polycrystalline C11b WSi2 interconnect line with no liner, trench twice as deep as wide, 295 K, diffuse (p = 0) walls, grain length equal to conductor width by r²SCAN + a Boltzmann-Landauer line model (remark: not checked against measurements; some of the line model's inputs missed their lab checks; the comparison may favor copper; the grain boundaries' resistance may depend on the cell; the grain boundaries' resistance may not be converged; another form of a grain boundary would change it) -> resistance relative to a 2 nm-lined Cu line at a trench width of 10 nm 10.8, resistance relative to a 2 nm-lined Cu line at a trench width of 20 nm 16.4, resistance relative to a 2 nm-lined Cu line at a trench width of 50 nm 16.3